HSE06 + SOC run on YHSe [P6̄m2, no. 187], electrons in the conduction band finished: peak thermoelectric power factor per relaxation time at 300 K for a thermopower magnitude of 100 μV/K or more = 2.4 ×10¹⁰ W/(m K² s), peak thermoelectric power factor per relaxation time at 600 K for a thermopower magnitude of 100 μV/K or more = 6.9 ×10¹⁰ W/(m K² s)